r²SCAN gives tetragonal Sn<sub>2</sub>Nb<sub>2</sub>ZrHf [I4mm] a minimum Nb–Nb interatomic distance of 2.86 Å, a minimum hafnium–tin bond distance d<sub>min</sub> of 2.91 Å and a minimum zirconium–tin bond distance d<sub>min</sub> of 2.91 Å.

r2SCAN+U predicts that monoclinic CrGaNa<sub>2</sub>O<sub>4</sub> [P2/m] has a minimum gallium–oxygen bond distance d<sub>min</sub> of 2.01 Å, a minimum chromium–oxygen bond distance d<sub>min</sub> of 2.02 Å and a minimum sodium–oxygen bond distance d<sub>min</sub> of 2.35 Å.

r2SCAN+U gives LiFeSe4O10 [Pnc2] a minimum selenium–oxygen bond distance d<sub>min</sub> of 1.65 Å, a minimum iron–oxygen bond distance d<sub>min</sub> of 2.01 Å and a minimum lithium–oxygen bond distance d<sub>min</sub> of 2.10 Å.

r2SCAN+rVV10 predicts that monoclinic CdTlCl<sub>2</sub>F [P2<sub>1</sub>/m] has a minimum cadmium–fluorine bond distance d<sub>min</sub> of 2.19 Å, a minimum thallium–fluorine bond distance d<sub>min</sub> of 2.57 Å and a minimum cadmium–chlorine bond distance d<sub>min</sub> of 2.58 Å.

r²SCAN gives rhombohedral SnAg<sub>7</sub>Se<sub>6</sub> [R3] a minimum silver–selenium bond distance d<sub>min</sub> of 2.64 Å and a minimum tin–selenium bond distance d<sub>min</sub> of 2.73 Å.

r2SCAN+rVV10 predicts that monoclinic SnCeNa<sub>2</sub>Cl<sub>8</sub> [P2/m] has a minimum tin–chlorine bond distance d<sub>min</sub> of 2.59 Å, a minimum cerium–chlorine bond distance d<sub>min</sub> of 2.67 Å and a minimum sodium–chlorine bond distance d<sub>min</sub> of 2.74 Å.

r²SCAN gives orthorhombic Al<sub>4</sub>Pd<sub>2</sub>SrBa [Amm2] a minimum palladium–aluminum bond distance d<sub>min</sub> of 2.55 Å, a minimum barium–palladium bond distance d<sub>min</sub> of 3.15 Å and a minimum strontium–palladium bond distance d<sub>min</sub> of 3.15 Å.

r²SCAN gives orthorhombic Ag<sub>2</sub>DyTbS<sub>4</sub> [Cmm2] a minimum silver–sulfur bond distance d<sub>min</sub> of 2.60 Å, a minimum dysprosium–sulfur bond distance d<sub>min</sub> of 2.75 Å and a minimum terbium–sulfur bond distance d<sub>min</sub> of 2.76 Å.

r²SCAN predicts that tetragonal Co<sub>2</sub>CaGe<sub>2</sub> [I4/mmm] has a minimum cobalt–germanium bond distance d<sub>min</sub> of 2.32 Å and a minimum calcium–germanium bond distance d<sub>min</sub> of 3.10 Å.

r2SCAN+rVV10 gives RaAgAmSe3 [Cmcm] a minimum silver–selenium bond distance d<sub>min</sub> of 2.63 Å, a minimum americium–selenium bond distance d<sub>min</sub> of 2.91 Å and a minimum radium–selenium bond distance d<sub>min</sub> of 3.31 Å.

r²SCAN gives tetragonal InEuN [P4/nmm] a minimum indium–nitrogen bond distance d<sub>min</sub> of 2.14 Å and a minimum europium–nitrogen bond distance d<sub>min</sub> of 2.38 Å.

r2SCAN+rVV10 gives orthorhombic ordered CeTe<sub>0.5</sub>Se<sub>1.5</sub> [Pma2] a minimum tellurium–selenium bond distance d<sub>min</sub> of 2.80 Å and a minimum cerium–selenium bond distance d<sub>min</sub> of 3.01 Å.

r²SCAN gives hexagonal AuSc<sub>2</sub> [P-62m] a minimum scandium–gold bond distance d<sub>min</sub> of 2.64 Å.

r²SCAN gives tetragonal NbTiSi<sub>2</sub>As<sub>2</sub> [P4mm] a minimum Si–Si interatomic distance of 2.46 Å, a minimum titanium–arsenic bond distance d<sub>min</sub> of 2.65 Å, a minimum niobium–arsenic bond distance d<sub>min</sub> of 2.69 Å and a minimum niobium–silicon bond distance d<sub>min</sub> of 2.69 Å.

r²SCAN gives cubic ordered V<sub>3</sub>Ge<sub>0.5</sub>Si<sub>0.5</sub> [Pm-3] a minimum V–V interatomic distance of 2.30 Å, a minimum vanadium–silicon bond distance d<sub>min</sub> of 2.62 Å and a minimum vanadium–germanium bond distance d<sub>min</sub> of 2.64 Å.

r2SCAN+U predicts that monoclinic NpSrLi<sub>2</sub>Cl<sub>8</sub> [P2/m] has a minimum lithium–chlorine bond distance d<sub>min</sub> of 2.38 Å, a minimum neptunium–chlorine bond distance d<sub>min</sub> of 2.56 Å and a minimum strontium–chlorine bond distance d<sub>min</sub> of 2.82 Å.